[scalar-relativistic r²SCAN] an isolated pair of neutral Te and Ba atoms, lowest electronic state found, the interaction energy over the bare nuclei's repulsion (remark: not checked against measurements): screening function at r = 1.4 Å = 0.00263, screening function at r = 1.5 Å = 0.00199, screening function at r = 1.6 Å = 0.00149, screening function at r = 1.8 Å = 0.000805, screening function at r = 2 Å = 0.000364, screening function at r = 2.2 Å = 7.21e-05
[scalar-relativistic r²SCAN] free pair of neutral sulfur and technetium atoms, lowest state found, V(r)/(Z_1Z_2e²/4πε_0r) (remark: not checked against measurements; r2SCAN's free Tc atom has a configuration that isn't the lowest in CCSD(T)): screening function at r = 0.9 Å = 0.0156, screening function at r = 1 Å = 0.0106, screening function at r = 1.1 Å = 0.00718, screening function at r = 1.2 Å = 0.00481, screening function at r = 1.3 Å = 0.00313, screening function at r = 1.4 Å = 0.00186
[scalar-relativistic r²SCAN] free pair of neutral selenium and gold atoms, lowest state found, V(r)/(Z_1Z_2e²/4πε_0r) (remark: not checked against measurements): screening function at r = 1.4 Å = 0.00114, screening function at r = 1.5 Å = 0.000724, screening function at r = 1.6 Å = 0.000427, screening function at r = 1.8 Å = 7.44e-05, screening function at r = 2 Å = -8.8e-05, screening function at r = 2.2 Å = -0.000151
[scalar-relativistic r²SCAN] an isolated pair of neutral C and F atoms, lowest electronic state found, the interaction energy over the bare nuclei's repulsion (remark: not checked against measurements): screening function at r = 0.25 Å = 0.270, screening function at r = 0.3 Å = 0.225, screening function at r = 0.35 Å = 0.189, screening function at r = 0.4 Å = 0.155, screening function at r = 0.45 Å = 0.124, screening function at r = 0.5 Å = 0.0970
[scalar-relativistic r²SCAN] an isolated pair of neutral Mn and Co atoms, lowest electronic state found, the interaction energy over the bare nuclei's repulsion (remark: not checked against measurements; r2SCAN's free Co atom has a configuration that isn't the lowest in CCSD(T)): screening function at r = 1.4 Å = 0.000866, screening function at r = 1.5 Å = 0.000477, screening function at r = 1.6 Å = 0.000246, screening function at r = 1.8 Å = -7.43e-05, screening function at r = 2 Å = -0.000220
[scalar-relativistic r²SCAN] free pair of neutral tungsten and mercury atoms, lowest state found, V(r)/(Z_1Z_2e²/4πε_0r) (remark: not checked against measurements): screening function at r = 1 Å = 0.00385, screening function at r = 1.1 Å = 0.00267
[scalar-relativistic r²SCAN] free pair of neutral phosphorus and molybdenum atoms, lowest state found, V(r)/(Z_1Z_2e²/4πε_0r) (remark: not checked against measurements): screening function at r = 1.1 Å = 0.00828, screening function at r = 1.2 Å = 0.00569, screening function at r = 1.3 Å = 0.00386, screening function at r = 1.4 Å = 0.00246, screening function at r = 1.5 Å = 0.00142, screening function at r = 1.6 Å = 0.000662
[scalar-relativistic r²SCAN] free pair of neutral selenium and cadmium atoms, lowest state found, V(r)/(Z_1Z_2e²/4πε_0r) (remark: not checked against measurements): screening function at r = 0.7 Å = 0.0235, screening function at r = 0.8 Å = 0.0166, screening function at r = 0.9 Å = 0.0114, screening function at r = 1 Å = 0.00774, screening function at r = 1.1 Å = 0.00528, screening function at r = 1.2 Å = 0.00363